Computed values

HSE06 gives tellurium on a lattice site next to zinc on a lattice site in diamond cubic silicon (Fd3̄m) (charge +1, spin 1/2, about Cs symmetry, nucleus: Te with 3 Si at 2.58 to 2.59 Å and 1 Zn at 2.69 Å, part of the defect, 3.94 Å from the atom with the most spin) (remark: probably depends on the cell's size; the isotropic part lacks core polarization; in a test radical the isotropic part was over 25% off the all-electron value) a smallest-magnitude eigenvalue of the ¹²⁵Te hyperfine tensor A of 40.4 MHz, a ¹²⁵Te Ayy (principal hyperfine value intermediate in magnitude) of 56.7 MHz and a ¹²⁵Te hyperfine coupling, principal component largest in absolute value of 59.9 MHz.